First-principles data

At the one-shot HSE06 on r²SCAN+rVV10 orbitals and geometries level, a slab model of the monoclinic HfO2 (-111) surface (P21/c, free-standing, 5 cation layers) (O → 2 F substitution, 1 per 44 Å² on each side) (remark: not checked against measurements) shows a surface energy σ (mean of both faces, relative to the crystal and free HF and H2O at 0 K) of 0.32 J m⁻², an energy measured from bulk monoclinic (P21/c) and reservoirs of free HF and H2O at 0 K of 85.8 meV per cation, an E_sub per substitution of 2 F for one O on the pristine slab, using HF and producing H2O (negative when energetically favoured) of -2.214 eV and an ionisation energy change ΔIE from the bare film (bulk band-edge reference, two-face average) of 0.11 eV.
At the r²SCAN+rVV10 level, bismuth cluster (n = 4) on a monolayer WSe2 support (unreacted with the surface) (remark: this method missed its lab check) shows an energy of the heaped or upright form less the flat-lying form of -1.56 eV.
At the a collision-limit estimate on ωB97M(2)//PBE0-D3(BJ) level, the gas-phase reaction Ir(Me-amd)(cod) → Ir(Me-amd) + cod (Me-amd: N,N'-dimethylacetamidinato, cod: 1,5-cyclooctadiene) (remark: not checked against measurements) shows a maximum possible log10 k∞ at 200 °C, k∞ in s⁻¹ of -34.9, a maximum possible log10 k∞ at 300 °C, k∞ in s⁻¹ of -25.2 and a maximum possible log10 k∞ at 400 °C, k∞ in s⁻¹ of -18.3.
According to r²SCAN on r²SCAN+rVV10 geometries, a surface Ni atom (bonded to H and 4 Si, and to Si of the adsorbate; 0.3 Å above the adsorbate-free surface's top heavy atom) beside intact adsorbed SiH(NMe2)3 on clean NiSi(010) surface (indexed in Pnma with b as the shortest axis) (0.89 nm⁻² coverage) (remark: the thin slab distorts; the surface is metastable, as it has a lower form; at best metastable, as a reacted form is lower) has a Bader effective charge of nickel in the ground state of -0.52 e and a final-state partial charge on Ni from Bader analysis, including the charge of the core hole of -0.14 e.
According to transition-state theory on optB88-vdW//r²SCAN+rVV10, MoO2Cl2 adsorbed on a full inhibitor layer of butylphosphonic acid (bound by BuPO3H2 + OH* → PC4H10O3* + H2O; 4.5 per nm²) on hydroxylated ZrO2(-111) in the monoclinic phase, with 4.5 bridging OH/nm² (lateral cell area 1.33 nm², under 10 Pa of gas) (remark: not checked against measurements; the reference layer relaxed to a lower form; with estimated vibrations) has a log10(equilibrium coverage) of the molecularly adsorbed species at 400 °C, as a fraction of sites and with reactions neglected of -8.5.
According to r²SCAN+rVV10, Be-doped tetragonal (P42/nmc) HfO2 with Be on 3.12% of cation sites and compensating vacancies on 1.56% of O sites (-2% biaxial strain relative to the polar phase's (001) plane, lowest-energy orientation for this phase, one Hf31BeO63 SQS cell) (remark: the tetragonal cell is distorted, and is tetragonal only on average) has a mass density of 10.539 g/cc and an effective frequency of the polar lattice vibrations of 247 1/cm.
According to DFT (r2SCAN), a free-standing 4.93 nm thick (0001) film of MoP (P-6m2) (31 atomic layers, both faces Mo-terminated, 300 K, current along [11-20], by projection on atomic spheres) has a G_layer/G_total (ballistic, layer 1 from the top, Mo) of 6.9 %, a G_layer/G_total (ballistic, layer 2 from the top, P) of 0.2 %, a G_layer/G_total (ballistic, layer 3 from the top, Mo) of 7.7 %, a G_layer/G_total (ballistic, layer 4 from the top, P) of 0.4 %, a G_layer/G_total (ballistic, layer 5 from the top, Mo) of 5.7 % and a G_layer/G_total (ballistic, layer 6 from the top, P) of 0.4 %.
According to LAK on r²SCAN geometries, an O vacancy (charge +1; the missing O was bonded to 4 In; nearest metals In at 2.0 Å, In at 2.3 Å, In at 2.4 Å, In at 2.8 Å and Zn at 3.7 Å) in amorphous indium-zinc oxide (2:1 In:Zn) (remark: not checked against measurements; a learned potential made the glass; the structure isn't a minimum in HSE06; it may ionize in a larger cell; this form is never the stable one in HSE06) has an RMS field spread σ_B of the whole In, Ga and H EPR hyperfine pattern about its center of gravity of 417.0 mT, an RMS field spread σ_B of the whole In, Ga and H EPR hyperfine pattern about its center of gravity (largest single-nucleus contribution excluded) of 13.7 mT and a spin-density participation ratio normalised to a cell of about 170 atoms of 0.036.
According to RPBE on rescaled r²SCAN geometries, a free-standing 0.45 nm diameter [111] nanowire of Al (Fm-3m) (7 atoms per repeat, 300 K, current along the wire) (remark: not checked against measurements) has a ballistic Landauer conductance of 2.00 G₀, a specific ballistic conductance G_b/A of 0.929 ×10¹⁵ S/m², a ballistic conductance per unit area relative to bulk of 0.637 and a conductivity relative to bulk at the same constant relaxation time of 0.550.
At the PBEsol (partly with r²SCAN force constants) + T-matrix and Boltzmann transport level, a Cl substitutional on O (Cl_O) in bixbyite diindium trioxide (+1 charge state, 1 × 10²⁰ defects per cm³, excluding phonon scattering by free carriers) (remark: the same calculation in r2SCAN missed its lab check on dopants that give free carriers; the defect's scattering is probably a little low) shows a lattice thermal conductivity reduction at 300 K of 10 % and an excess thermal resistivity at 300 K of 9.1 m K/kW.
At the ωB97X-D3(BJ) level, gaseous SnH2Cl⁻ (singlet, anion of: chlorodihydridotin) shows a mode 1 harmonic frequency (6 modes sorted low to high) of 265 1/cm, a mode 2 harmonic frequency (6 modes sorted low to high) of 526 1/cm, a mode 3 harmonic frequency (6 modes sorted low to high) of 566 1/cm, a mode 4 harmonic frequency (6 modes sorted low to high) of 783 1/cm, a mode 5 harmonic frequency (6 modes sorted low to high) of 1624 1/cm and a mode 6 harmonic frequency (6 modes sorted low to high) of 1629 1/cm.
At the DFT (PBEsol) level, polar o-HfO2 with 3.12% of the cations replaced by Sr and 1.56% of the O sites left vacant as compensation (zero stress, single Hf31SrO63 SQS, single domain, axis 1 ∥ long axis, axis 3 ∥ P (fluorite reference)) (remark: not checked against measurements) shows a stiffness tensor element c11 of 372 GPa, a stiffness tensor element c22 of 373 GPa, a stiffness tensor element c33 of 371 GPa, a stiffness tensor element c23 of 124 GPa, a stiffness tensor element c13 of 115 GPa and a stiffness tensor element c12 of 145 GPa.
At the r²SCAN+rVV10 on rescaled rev-vdW-DF2 geometries level, Ni-doped stepped Ru(10-15) (one dopant atom on the Ru site 3.9 Å below the surface) (remark: the same calculation in rev-vdW-DF2 missed its lab check on pure metals) shows a substitutional incorporation energy of Ni from its ferromagnetic elemental solid, with the displaced Ru placed in solid Ru of 0.43 eV.
According to CCSD(T)//ωB97X-D3(BJ), the gas-phase EI fragmentation pathway GaCl2(PH3) + e⁻ → [GaCl2]⁺ + PH3 + 2e⁻ (remark: not checked against measurements) has a thermodynamic threshold energy at 0 K of 8.55 eV.
According to ωB97M-V//ωB97X-D3(BJ), the gas-phase dissociation Me-amd⁻ → CH3NCNCH3 + CH3⁻ (parent molecule: the neutral radical of the N,N'-dimethylacetamidinato ligand) (remark: not checked against measurements) has a 0 K dissociation energy of 2.79 eV.
At the LAK on r²SCAN geometries level, a Ga atom (bonded to 5 O at 1.83 to 2.00 Å) in amorphous mixed oxide of indium, gallium and zinc in the atomic proportions 2:2:1 (pristine structure from quench run 3) (remark: such values missed their lab check; a learned potential made the glass) shows a ⁷¹Ga quadrupole coupling constant (C_Q) of -8.4 MHz.